| Crystal | Symmetry | Case | Method | Remark | Result |
|---|---|---|---|---|---|
| gas-phase DI process e⁻ + LaI2(OH) → 2e⁻ + LaI2⁺ + OH | - | - | r²SCAN-D4//ωB97X-D3(BJ) | not checked against measurements | thermodynamic threshold energy at 0 K 11.31 eV |
| platinum | #225 | freestanding (110) thin film (t = 1.11 nm), 8 atomic layers | RPBE on rescaled PBEsol geometries | - | density of states at the Fermi level 2.39 states/(eV atom) |
| SiH2I* -> SiH2* + I* on PtSi(011) with Si termination, in the b < a < c setting | - | - | optB88-vdW//rev-vdW-DF2 | the same calculation in rev-vdW-DF2 missed its lab check | energy barrier for the surface reaction from the adsorbed initial state 0.27 eV |
| gas-phase reaction GaCl2(SH) → GaCl2 + SH | - | - | a collision-limit estimate on ωB97M(2)//PBE0-D3(BJ) | not checked against measurements | log10 of the upper-bound first-order rate constant (s⁻¹) in the high-pressure limit at 200 °C -19.8; log10 of the upper-bound first-order rate constant (s⁻¹) in the high-pressure limit at 300 °C -13.3; log10 of the upper-bound first-order rate constant (s⁻¹) in the high-pressure limit at 400 °C -8.7 |